Crystal, Space group, Case, Method, Remark, Result
"calcium- and hafnium-codoped wurtzite Al₀.₇₅Sc₀.₂₅N, with 2.08% and 2.08% of cation sites occupied, respectively", -, "unstressed single-domain crystal, disorder represented by a single Al₃₄Sc₁₂HfCaN₄₈ quasirandom cell", DFT (LDA), not checked against measurements, C11 312 GPa; C12 153 GPa; C13 136 GPa; C33 223 GPa; C44 98 GPa
monoclinic hafnium oxide, -, "C-for-O substitution, at the O site with 4 Hf neighbors (average distance 2.20 Å), spin moment 1 μB in the +1 charge state and 0 μB in the 0 charge state, with the +1 charge state in a metastable structure", HISS, one charge is never the lowest (negative U); the host also self-traps holes; such values missed their lab check, "Eem for hole capture at q = 0 (vertical, if radiative) 2.18 eV; vertical absorption energy for exciting a valence band electron to the defect at charge +1 4.74 eV"
amorphous Al2O3 with 7.2 OH per nm², -, "reaction O-H* + HfCp(OMe)3 → O-Hf(OMe)3* + CpH (HfCp(OMe)3 = (cyclopentadienyl)trimethoxohafnium), 1.11 nm² cell, gas at 10 Pa", transition-state theory on HSE06-D3(BJ)//r2SCAN+rVV10, r2SCAN+rVV10 missed its lab check on sticking probabilities; a higher saddle may lie on the way; a lower path may exist; crowded by its periodic images; one patch of a glass that a learned potential made; other bonds change too; the slab has a lower form; with estimated vibrations, log10 of the rate constant from the adsorbed state in s⁻¹ at 250 °C 3.3
SiH₃F on Mo(321), -, -, detailed balance with unit sticking on r2SCAN+rVV10//rev-vdW-DF2, "the same calculation in rev-vdW-DF2 missed its lab check on binding energies; some starts fell apart, so it may be short-lived", log10(k_des/s⁻¹) at 200 °C -11.9; log10(k_des/s⁻¹) at 300 °C -7.0; log10(k_des/s⁻¹) at 400 °C -3.5
tetragonal molybdenum disilicide, I4/mmm, "C11b, shear along [11̄1] on (110) superimposed on a constant 8 GPa hydrostatic pressure, remaining stresses relaxed, stress and strain zeroed at the hydrostatic state", DFT-r2SCAN, -, Si–Si distance for the most elongated Si–Si neighbor pair under 17.5% shear strain 2.837 Å; Si–Si distance for the most elongated Si–Si neighbor pair under 21% shear strain 2.890 Å; Si–Si distance for the most elongated Si–Si neighbor pair under 24.5% shear strain 2.945 Å; Si–Si distance for the most elongated Si–Si neighbor pair under 28% shear strain 2.995 Å; Si–Si distance for the most elongated Si–Si neighbor pair under 31.5% shear strain 3.040 Å
interstitial H in amorphous Ga-Zn-O with an Ga/Zn atomic ratio of 1/5, -, avg. over sites, HISS, "a learned potential made the glass; not checked against measurements; some of its traps are shallow in r2SCAN, and may ionise in a larger cell", "(+/-) defect level below the bottom of the conduction band -0.15 eV; energy of the conduction band minimum relative to the (+1/-1) transition level, after any downhill hop at each charge -0.14 eV"
amorphous SiO2 with 4.1 OH per nm², -, "reaction O-[C4H12NSi]* + Ta(NMe2)5 → O-Ta(NMe2)4* + [C4H12NSi]NMe2 (Ta(NMe2)5 = pentakis(dimethylamido)tantalum) at a full inhibitor layer of bis(dimethylamino)dimethylsilane (bound by SiMe2(NMe2)2 + H* → SiC4H12N* + C2H7N; 2.1 per nm²), less one molecule per cell,, 1.45 nm² cell, gas at 10 Pa", transition-state theory on rev-vdW-DF2//r2SCAN+rVV10, "not checked against measurements; from a constrained structure, not a true saddle; one patch of a glass that a learned potential made; the reference layer relaxed to a lower form; the slab has a lower form; with estimated vibrations", "log10 of the net turnover frequency in s⁻¹ at 150 °C, neglecting competing reactions -16.1; log10 of the net turnover frequency in s⁻¹ at 250 °C, neglecting competing reactions -13.3; log10 of the net turnover frequency in s⁻¹ at 350 °C, neglecting competing reactions -11.4"
isolated F⁰–Au⁰ atom pair, -, "zero of energy at infinitely separated atoms, lowest electronic state obtained", scalar-relativistic ωB97M-V, not checked against measurements, E_int at R = 0.25 Å 6848.5 eV; E_int at R = 0.3 Å 4399.7 eV; E_int at R = 0.35 Å 2945.7 eV; E_int at R = 0.4 Å 2052.9 eV; E_int at R = 0.45 Å 1472.1 eV; E_int at R = 0.5 Å 1072.3 eV
RuTi, Pm-3m, "Mo on Ru's site, rich limits set by the pure elements or spontaneous vacancies, ignoring other compounds", RPBE on r2SCAN geometries, not checked against measurements, dissolution energy of Mo from bulk Mo (Ru-rich) 0.94 eV; dissolution energy of Mo from bulk Mo (Ti-rich) -0.54 eV
an isolated pair of neutral F and Cr atoms, -, "lowest electronic state found, head-on collision, by centre-of-mass energy", scalar-relativistic r2SCAN, not checked against measurements, internuclear separation at closest approach for E = 1000 eV 0.3868 Å; internuclear separation at closest approach for E = 3000 eV 0.2396 Å
gas-phase reaction CH3C(CH2)NH2 → CH3CCH + NH3, -, -, PBE0-D3(BJ), not checked against measurements, ΔHr(T = 298 K) 153.5 kJ/mol; entropy change on reaction at a temperature of 298 K and a pressure of 1 bar 142 J/(mol K)
the gas-phase ligand exchange SiH2Cl2 + Al(N(CH3)2)3 → SiHCl2N(CH3)2 + AlH(N(CH3)2)2, -, -, ωB97M-V//ωB97X-D3(BJ), not checked against measurements, ΔHr(T = 298 K) -2.0 kJ/mol; Gibbs free energy of the products relative to the reactants at 100 °C and 1 bar -12.3 kJ/mol; Gibbs free energy of the products relative to the reactants at 200 °C and 1 bar -15.0 kJ/mol; Gibbs free energy of the products relative to the reactants at 300 °C and 1 bar -17.7 kJ/mol; Gibbs free energy of the products relative to the reactants at 400 °C and 1 bar -20.4 kJ/mol
Ag, Fm-3m, Cd on Ag's site, DFT-r2SCAN, the same calculation in PBEsol missed its lab check, "defect relaxation volume 2.5 Å³; slope of the defect formation energy versus biaxial strain in the (111) plane (tensile positive) -18 meV/%; strain coefficient of the formation energy for uniaxial stress along [100], tension positive -2 meV/%"
K dissolved interstitially in low-k organosilicate glass (SiCOH) with two CH3 groups for every three Si, -, EF at midgap, HSE06 on r2SCAN geometries, not checked against measurements; the glass is a bond-switching model, preferred charge state 1 e
additional nickel atom in the amorphous Si₃N₄ matrix, -, "charge q = +1, average of all cells", DD-PBE0 on r2SCAN geometries, not checked against measurements; a learned potential made the glass; the guest binds to a flaw of the glass in some cells; a lower path may be missing, "Em (10 Å, from lowest-energy site) 2.48 eV"
amorphous InGaZnO₄ with a low mass density of 5.53 g cm⁻³, -, "Ga atom (bonded to 4 O; 3.96 Å from the defect) at an O vacancy holding two H (charge 0; as two H on metals; the missing O was bonded to 3 In and 1 Ga; nearest metals Ga at 1.9 Å, In at 2.3 Å, In at 2.4 Å, In at 2.8 Å and In at 3.6 Å)", DFT-r2SCAN, such values missed their lab check; a learned potential made the glass; includes a lasting rearrangement of the glass, nuclear quadrupole coupling constant C_Q of ⁷¹Ga 10.9 MHz; electric field gradient asymmetry parameter 0.78
cubic gold, Fm3̄m, substitutional Li, DFT-r2SCAN, the same calculation in PBEsol missed its lab check, "defect relaxation volume -3.8 Å³; slope of the defect formation energy versus biaxial strain in the (111) plane (tensile positive) 20 meV/%; strain coefficient of the formation energy for uniaxial stress along [100], tension positive 2 meV/%"
amorphous-phase In₂O₃, -, "O atom (neighbours In at 2.12 Å (which has 5 O), In at 2.15 Å (5 O), In at 2.24 Å (4 O), In at 2.43 Å (5 O); 2.59 Å from the defect) at interstitial H (charge -1; as H on metal; nearest metals In at 1.9 Å, In at 1.9 Å, In at 2.6 Å, In at 2.6 Å and In at 3.8 Å)", HSE06 ΔSCF on r2SCAN geometries, "not checked against measurements; a learned potential made the glass; usually not the lowest form at this charge; without the cell's charged background, about 0.2 eV higher per unit of positive charge", O 1s core-level shift (CLS) from the mean O binding energy in the pristine film -0.03 eV
"Si₀.₅Ge₀.₅(100)-(2×1) with one H per dimer atom, after substituting F for 0.8 H per nm²", -, simulation cell with a 1.23 nm² cross-section parallel to the surface, RPBE//r2SCAN+rVV10, one random arrangement of the alloy; r2SCAN+rVV10 missed its lab check on level shifts, "vacuum level shift relative to the unmodified surface, referenced to the electrostatic potential deep in the slab 0.16 eV"
the reaction SiBrI3* → SiBrI2* + I* on Si-terminated C54-TiSi2(111), -, -, harmonic transition-state theory on RPBE//rev-vdW-DF2, -, base-10 logarithm of the per-site reverse rate constant in s⁻¹ at 300 °C and unit coverages 1.3; log10 of the reactive sticking coefficient at 300 °C -10.7
tetragonal YNi₂Si₂, I4/mmm, -, DFT-r2SCAN, not checked against measurements, Y s-orbital share of the PDOS at EF 1 %; Y-d fraction of the projected DOS at the Fermi energy 22 %; Si s-orbital share of the PDOS at EF 2 %; Si-p fraction of the projected DOS at the Fermi energy 22 %; Si-d fraction of the projected DOS at the Fermi energy 1 %; Ni s-orbital share of the PDOS at EF 1 %
gas-phase ion-pair formation e⁻ + nPrCOOH → CH3CH2CH2CO2⁺ (as loosely held pieces) + H⁻ + e⁻, -, parent molecule: butyric acid, CCSD(T)//ωB97X-D3(BJ), not checked against measurements, thermochemical onset at 0 K 10.29 eV
interstitial O in amorphous In-Zn-O with an In/Zn atomic ratio of 1/1, -, "at a site where it rests at charge 0 as a peroxide ion, with O bonded to Zn at 2.16 Å, In at 2.18 Å, In at 2.30 Å, and O bonded to Zn at 2.16 Å, In at 2.16 Å, In at 2.39 Å", HISS, "a learned potential made the glass; not checked against measurements, and a related check on crystals missed; one site in one model", (0/2-) defect level below the bottom of the conduction band 1.09 eV; (0/2-) defect level above the top of the valence band 1.86 eV
"(2,4-dimethylpentadienyl)(ethylcyclopentadienyl)ruthenium adsorbed on diamond(100)-(2×1), with one H on each dimer atom", -, "molecular adsorption, coverage 0.99 nm⁻²", HSE06-D3//r2SCAN+rVV10, not checked against measurements, "adsorption energy, defined as E(adsorbate/surface) − E(surface) − E(free adsorbate) -0.77 eV"